Computed values

aluminum substituted for silicon at the coincidence interface between silicon-terminated CoSi₂(111) and nitrogen-terminated WC-structured TaN(0001), solute occupying the most open Si site, one per 0.86 nm², surface cells matched 7:12, rotated by 10.9°, TaN strained -2.2% and -2.2% | r²SCAN (remark: not checked against measurements; an idealized interface, with no sites tried inside the TaN; a lower structure may exist; the clean interface may be only metastable) | segregation energy from a substitutional site in bulk CoSi2 (negative if bound) -0.36 eV
alpha-Al₂O₃ (R3̄c), missing oxygen atom adjacent to yttrium on the aluminum site, charge -1, spin 1/2, about C1 symmetry, nucleus: O with 4 Al at 1.84 to 2.07 Å, 3.19 Å from the atom with the most spin | DD-PBE0 on HSE06 geometries | isotropic ¹⁷O hyperfine coupling a -51.9 MHz | axial ¹⁷O hyperfine coupling b (A∥ = a + 2b) -6.09 MHz | quadrupole coupling eQVzz/h of ¹⁷O 2.51 MHz | net spin on the atom (in its Voronoi cell) 0.053 electrons
(0001) surface of β-Si₃N₄ with OH and NH coverages of 6.0 and 6.0 nm⁻², surface O atom (bonded to Si, and to Zn of the adsorbate; accepting an H bond from N; level with the adsorbate-free surface's top heavy atom) beside the adsorbed product of the step O-H* + ZnEt2 → O-ZnEt* + C2H6, areal coverage of 0.67 per square nanometer | HSE06 ΔSCF on r²SCAN+rVV10 geometries (remark: its lab check passed, but had no case like this; the surface is metastable, as it has a lower form; the product may have lower forms) | core-level O 1s binding energy (from the vacuum level of the adsorbate-free surface, calibrated to one measured line) 536.35 eV
In-doped polar orthorhombic HfO₂ (Pca2₁) with In on 6.25% of cation sites and charge-compensating vacancies on 1.56% of O sites, (001) thin film, -2% epitaxial strain, one Hf₃₀In₂O₆₃ SQS supercell, lowest unconstrained path found for ferroelectric switching of 32 f.u. | r²SCAN+rVV10 (remark: not checked against measurements) | switching barrier 37.0 meV per formula unit